compound & symmetry & system & method & remark & result \\
\hline
Ta5N6 & P63/mcm & Ca_i migration & PBEsol on r²SCAN geometries & not checked against measurements; a lower path may be missing; may be a little too low, as the path may rely on the cell's periodic images & migration barrier (along [001]) 8.15 eV; solution energy at the highest saddle (against bulk Ca) 8.03 eV \\
zirconium boride & P6/mmm & antimony diffusion via vacancies, substituting for Zr, as a complex with a vacant Zr site & RPBE on r²SCAN geometries & not checked against measurements; an upper bound; activation energies built on it missed their lab check & migration barrier (within the (001) plane) 4.80 eV; upper bound on the migration barrier (in all three dimensions) 8.12 eV; top of the highest hop in which the guest moves (above the lowest guest-vacancy pair) 0.88 eV \\
trinickel silicide & Pm-3m & interstitial vanadium diffusion & RPBE on r²SCAN geometries & not checked against measurements & migration barrier (within the (010) plane) 0.75 eV; upper bound on the migration barrier (in all three dimensions) 0.95 eV; solution energy at the highest saddle (against bulk V) 4.21 eV \\
diffusion of the pair of substitutional Cl and a vacancy on Ni sites along the Σ9 (221)[1-10] symmetric tilt grain boundary in CsCl-type NiAl & - & - & DFT (r2SCAN) & not checked against measurements; the defect's lowest form includes an antisite, and might come apart; a path might leave an antisite behind; a lower path may exist & migration barrier (along [1-10]) 2.58 eV; migration barrier (along [11-4]) 2.97 eV; migration barrier in the easiest direction minus the bulk's -0.45 eV; migration barrier in the easiest direction minus the bulk's, plus the segregation energy -2.04 eV \\